DFT results

Ru3V (Pm-3m) | MVS | mean density of states in a window of roughly ±0.2 eV centred on EF 1.103 states/eV per atom | avg. Fermi velocity vF 4.705 10⁵ m/s
TiCrNb2C4 (C2/m) | DFT-r2SCAN | net magnetization 0.26 μB/atom